Calculated properties

DFT (r2SCAN) run on ZrNb3Mn6Si2 (P3m1) finished: largest atomic moment = 2.65 μB, magnetisation = 0.00 T, size of the spin polarisation at Fermi level = 0.00 %
hybrid DFT (HSE06) run on BaCo2NbN3 (P21/m) (remark: the magnetic order is undecided) finished: largest atomic moment = 2.11 μB, magnetisation = 0.48 T, lead of parallel spins over the best other order = 0.0 meV per magnetic atom
r2SCAN+rVV10 run on LaVP2 (P4/nmm) finished: largest atomic moment = 1.54 μB, magnetisation = 0.27 T, size of the spin polarisation at Fermi level = 92 %, lead of parallel spins over the best other order = 29 meV per magnetic atom
DFT (r2SCAN) run on NpN2 (Fm-3m) finished: largest atomic moment = 1.39 μB, magnetisation = 0.33 T, size of the spin polarisation at Fermi level = 100 %, lead of parallel spins over the best other order = 32 meV per magnetic atom
r2SCAN+U run on Cu2MgO3 (Pmmn) finished: largest atomic moment = 0.63 μB, magnetisation = 0.00 T, lead of parallel spins over the best other order = -85 meV per magnetic atom; vs expt.: ordered moment = 0.32 μB (for Cu, very low temperature)
DFT (r2SCAN) run on RbNaCoMnSe3 (C2/c) (remark: the magnetic order is undecided) finished: largest atomic moment = 4.19 μB, magnetisation = 0.12 T, lead of parallel spins over the best other order = -140 meV per magnetic atom
DFT (r2SCAN) run on VCuSi (Pnma) finished: largest atomic moment = 1.56 μB, magnetisation = 0.54 T
r2SCAN+U+rVV10 run on NiCoScF7 (Cc) finished: largest atomic moment = 2.61 μB, magnetisation = 0.00 T, lead of parallel spins over the best other order = -9 meV per magnetic atom
r2SCAN+U run on MgFeMoO4 (Imma) finished: largest atomic moment = 3.78 μB, magnetisation = 0.00 T, lead of parallel spins over the best other order = -238 meV per magnetic atom
r2SCAN+U run on Fe14(BF4)3F39 (R3) finished: largest atomic moment = 4.08 μB, magnetisation = 0.13 T, lead of parallel spins over the best other order = -127 meV per magnetic atom
r2SCAN+U run on AcCoO3 (Ibam) finished: largest atomic moment = 2.88 μB, magnetisation = 0.00 T, lead of parallel spins over the best other order = -1.3 meV per magnetic atom
DFT (r2SCAN) run on TiFeAl (I4mm) finished: largest atomic moment = 1.84 μB, magnetisation = 0.00 T, size of the spin polarisation at Fermi level = 0.00 %, lead of parallel spins over the best other order = -35 meV per magnetic atom
hybrid DFT (HSE06) run on MgCo2O3 (Cmc21) finished: largest atomic moment = 2.48 μB, magnetisation = 0.00 T, lead of parallel spins over the best other order = -40 meV per magnetic atom
DFT (r2SCAN) run on MnPd5Pt3 (P31m) finished: largest atomic moment = 4.17 μB, magnetisation = 0.52 T, size of the spin polarisation at Fermi level = 2 %, lead of parallel spins over the best other order = 24 meV per magnetic atom
r2SCAN+U run on CuO (copper monoxide) (C2/c) finished: largest atomic moment = 0.64 μB, magnetisation = 0.00 T, lead of parallel spins over the best other order = -51.3 meV per magnetic atom; vs expt.: CuO (phase not stated): ordered moment = 0.68 μB (for Cu, very low temperature)
DFT (r2SCAN) run on Sr5PtC2S2 (Pmmm) finished: largest atomic moment = 0.05 μB, magnetisation = 0.00 T, size of the spin polarisation at Fermi level = 0.00 %
DFT (r2SCAN) run on Y3ScSi3 (Cmcm) (remark: the magnetic order is undecided) finished: largest atomic moment = 0.20 μB, magnetisation = 0.00 T, size of the spin polarisation at Fermi level = 0.00 %, lead of parallel spins over the best other order = -1 meV per magnetic atom
DFT (r2SCAN) run on HfCrAs (P-62m) finished: largest atomic moment = 2.70 μB, magnetisation = 0.60 T, size of the spin polarisation at Fermi level = 63 %, lead of parallel spins over the best other order = 44 meV per magnetic atom
r2SCAN+U run on MgMnScO4 (P43) (remark: the magnetic order is undecided) finished: largest atomic moment = 4.04 μB, magnetisation = 0.22 T, lead of parallel spins over the best other order = -1 meV per magnetic atom
DFT (r2SCAN) run on hyperkagome Na4Ir3O8 (remark: the magnetic order is undecided) finished: largest atomic moment = 0.32 μB, magnetisation = 0.00 T, lead of parallel spins over the best other order = -3 meV per magnetic atom
r2SCAN+U run on Mn3Fe9O16 (P2) finished: largest atomic moment = 4.12 μB, magnetisation = 0.73 T, lead of parallel spins over the best other order = -251 meV per magnetic atom
DFT (r2SCAN) run on Ca3TiRh4Sn12 (P42/mcm) (remark: the magnetic order is undecided) finished: largest atomic moment = 0.81 μB, magnetisation = 0.00 T, size of the spin polarisation at Fermi level = 0.00 %
DFT (r2SCAN) run on Ce3EuErN5 (P-1) (remark: 4f moments left out; the magnetic order is undecided) finished: largest atomic moment = 6.51 μB, magnetisation = 0.62 T, size of the spin polarisation at Fermi level = 78 %, lead of parallel spins over the best other order = 2 meV per magnetic atom
r2SCAN+U run on SrFeSi2O6 (P-1) finished: largest atomic moment = 3.36 μB, magnetisation = 0.00 T, lead of parallel spins over the best other order = -1 meV per magnetic atom